The (001) surface of ScPd5As in P4/mmm was studied in r2SCAN meta-GGA, where its work function equals 5.15 eV.
Li₃AuZnAlAs₃ in C222₁, No. 20 was studied in HSE06 hybrid DFT, where its formation energy equals -0.59 eV per atom.
Within G0W0 with spin-orbit coupling, TlBa₂NbO₆ in Fm3̄m, No. 225 is found to have a computed band gap of 4.07 eV.
NdHf₃S₆ in Cmcm, No. 63 was studied in r2SCAN+rVV10, from the optical spectrum, where its plasma energy of the free electrons equals 4.06 eV.
Within Boltzmann equation in r2SCAN, YBO₃ (yttrium borate) in R3̄c, No. 167 (temperature: 300) is found to have a mean lattice thermal conductivity at 300 K by the Boltzmann equation in r2SCAN of 6.48 W/(m K), a lattice thermal conductivity in its worst direction at 300 K by the Boltzmann equation in r2SCAN of 6.46 W/(m K), a ratio of the best direction's lattice thermal conductivity to the worst's at 300 K by the Boltzmann equation in r2SCAN of 1.01, a mean width of the phonons, as a share of their frequency, at 300 K by the Boltzmann equation in r2SCAN of 2.03 % and a share of the lattice thermal conductivity that is tunnelling between modes at 300 K by the Boltzmann equation in r2SCAN of 5.17 %.
The (21̄1̄6) face of CoCr(BO₃)₂ in R3̄, No. 148 was studied in r2SCAN+U, where its surface energy equals 1.38 J/m².
Lu2MgTiO6 in P21/c was studied in HSE06 hybrid DFT, where its computed least direct gap equals 5.16 eV.
MgGeN₂ (magnesium germanium nitride) in I4̄2d, No. 122 (temperature: 300, mass of: Ge, mass: 28.1) was studied in Boltzmann equation in r2SCAN+rVV10, with Ge's mass set to 28.1, where its mean lattice thermal conductivity at 300 K by the Boltzmann equation in r2SCAN, with one element's mass changed equals 87.38 W/(m K), its lattice thermal conductivity in its best direction at 300 K by the Boltzmann equation in r2SCAN, with one element's mass changed equals 89.25 W/(m K), its lattice thermal conductivity in its worst direction at 300 K by the Boltzmann equation in r2SCAN, with one element's mass changed equals 86.45 W/(m K), its ratio of the best direction's lattice thermal conductivity to the worst's at 300 K by the Boltzmann equation in r2SCAN, with one element's mass changed equals 1.03, its mean lattice thermal conductivity with one isotope of each element at 300 K by the Boltzmann equation in r2SCAN, with one element's mass changed equals 96.35 W/(m K) and its mean width of the phonons, as a share of their frequency, at 300 K by the Boltzmann equation in r2SCAN, with one element's mass changed equals 0.30 %.
BaHg₃Ti₄O₁₂ in Im3̄, No. 204 was studied in r2SCANh, where its magnetic moment equals 0.00 μB per atom.
Within HSE06+D3, K₄ZnBi₂ in R3̄m, No. 166 is found to have a computed band gap of 1.09 eV.
MgCd₃Sb₈ in C222, No. 21 (temperature: 600, bands: hse06, carriers: holes, doping: 19) was studied in AMSET without the carriers' screening of phonons (r2SCAN's bands fitted to HSE06's, with spin-orbit coupling), where its rate at which polar phonons scatter holes in the pure crystal at 600 K equals 72.4 per ps and its Seebeck coefficient with 10¹⁹ holes per cm³ at 600 K by AMSET equals 439 μV/K.
Within r2SCAN meta-GGA, Zr₄O₅N₂ in Fmm2, No. 42 is found to have a computed band gap of 3.13 eV.